DFT results

We ran HSE06 at r2SCAN's lattice on Nb on Zr's site next to interstitial H in monoclinic ZrO2 (P21/c) (charge 0, C1 symmetry) and found that its d(H–Nb) at the defect is 1.695 angstrom.